Task: estimate the DFT (r2SCAN) result for wurtzite-stannite Cu2CdGeS4 (Pmn21).
Answer: dimensionless Fröhlich hole–LO-phonon coupling strength 0.60 and Frohlich parameter (electron) 0.26

Task: estimate the DFT (r2SCAN) result for double perovskite Ba2YSbO6.
Answer: dimensionless Fröhlich hole–LO-phonon coupling strength 4.6 and Frohlich parameter (electron) 2.2